| compound | case | theory | remark | energy change on moving La from the middle of the film to the given site (negative if favorable) [eV per La] |
|---|---|---|---|---|
| isolated slab with 6 metal-atom layers built from bulk ferroelectric Pca21 Hf0.5Zr0.5O2 in the (100) orientation | polar axis c, Hf and Zr in alternate planes, 1×2 cell, bare, doped with 1 La for Hf and 1 F for O per 51 Å² cell, dopants in the outermost cation layer at the face with the lower vacuum level before doping | LDA on r2SCAN+rVV10 geometries | the same calculation in r2SCAN+rVV10 missed its lab check; the doped film is only metastable | -2.081 |